First-principles data

Al₀.₂₅Ga₀.₇₅N(0001) with an overlayer of Al₂O₃, O vacancy (charge +1; spin moment 1 μB; 3.2 Å into the amorphous Al2O3 from the interface at the N face (000-1) of Al0.25Ga0.75N; nearest its centre are Al at 1.9 Å, Al at 2.4 Å and O at 2.4 Å) in a stack / PBEsol on HSE06 geometries (remark: atoms' shifts narrowly missed their lab check; one small model of the interface; the glass has partly ordered) / initial-state Al 2p binding-energy shift caused by the defect (one atom 1.9 Å from the defect's centre): 0.55 eV / initial-state Al 2p binding-energy shift caused by the defect (one atom 2.4 Å from the defect's centre): 0.25 eV / initial-state O 1s binding-energy shift caused by the defect (one atom 2.4 Å from the defect's centre): 0.64 eV / initial-state Al 2p binding-energy shift caused by the defect (one atom 2.5 Å from the defect's centre): 0.28 eV / initial-state O 1s binding-energy shift caused by the defect (one atom 2.6 Å from the defect's centre): 0.68 eV / initial-state O 1s binding-energy shift caused by the defect (one atom 2.7 Å from the defect's centre, the lower in value of 2 sorts there): 0.49 eV